optB86b-vdW on r2SCAN geometries predicts that Mn dissolved in Hf (P63/mmc) (remark: the same calculation in r2SCAN missed its lab check on differences between solutes) has an activation energy for vacancy-mediated diffusion at equilibrium, referenced to the most stable site of 3.20 eV.